Simulation summary

When rhombohedral Cd4MgSTe4 (R3m) is calculated with HISS, the computed band gap E_g is 1.59 eV.

We ran vdW-DF2 on monoclinic Cu2Ni3Sn2 (C2/m) (at 9 GPa) and found that its electronic density of states near the Fermi level (within about 0.2 eV) is 0.586 states/eV per atom.

We ran r²SCAN on tetragonal Li2HgSiSe4 (I-42m) and found that its elastic stiffness c13 is 28.37 GPa, its elastic stiffness c33 is 45.72 GPa, its elastic stiffness c44 is 18.02 GPa, its polycrystalline Poisson's ratio ν (Hill average) is 0.311, its polycrystalline P-wave velocity is 3.519 km s⁻¹ and its polycrystalline shear wave velocity is 1.842 km s⁻¹.

When tetragonal Ru2Cu7Al3 (I-4m2) (+2% biaxial strain in the (001) plane) is calculated with GGA-PBEsol, the electronic density of states near the Fermi level (within about 0.4 eV) is 0.456 states/eV per atom, the maximum local spin moment is 0.001 Bohr magnetons, the strain energy per atom is 1.903 meV per atom and the mean biaxial stress (tension positive) is 0.924 GPa.

When Fe3Co2Pd (P-3m1) is calculated with WC, the electronic density of states near the Fermi level (within about 0.2 eV) is 1.113 states/eV per atom, the spin polarization P close to the Fermi level is -74.00 % and the maximum local spin moment is 2.826 Bohr magnetons.

We ran PET-OMat-S (machine-learned potential) on trigonal CsScMnI6 (P312) and found that its elastic stiffness c44 is 3.93 GPa, its polycrystalline Poisson's ratio ν (Hill average) is 0.307, its polycrystalline P-wave velocity is 2.053 km s⁻¹, its polycrystalline shear wave velocity is 1.083 km s⁻¹ and its Debye temperature from elastic constants is 99.06 K.

When tetragonal CoNi (P4/nmm) is calculated with r²SCAN, the unit-cell edge length a is 2.473 Å, the unit-cell parameter c is 6.947 Å, the D_calc is 9.195 g/cm3, the mean distance to the closest neighbouring atom is 2.459 Å and the minimum distance from Ni to any other atom is 2.462 Å.

We ran PBEsol+D3(BJ) on rhombohedral Zn2GaBiO6 (R3) and found that its mean atomic volume is 11.1 A^3/atom.

We ran SevenNet-0 (machine-learned potential) on monoclinic BaNa2GeSSe3 (Cm) (+2% biaxial strain in the (001) plane) and found that its strain energy per atom is 2.543 meV per atom and its mean biaxial stress (tension positive) is 0.689 GPa.

When hexagonal FeCo3Ni3 (P63/m) (-3.6% biaxial strain in the (0001) plane) is calculated with EAM (force field), the mean atomic volume is 10.5 A^3/atom.

We ran PET-MAD-S 1.6 (machine-learned potential) on SnSi7C8 (R3m) (+2% biaxial strain in the (0001) plane, other dimensions held) and found that its strain energy per atom is 14.14 meV per atom and its mean biaxial stress (tension positive) is 9.893 GPa.

We ran GGA-PBEsol on tetragonal BaCaMo2O8 (I-4) (remark: without LO-TO splitting) and found that its highest Γ-point phonon frequency is 885 cm⁻¹.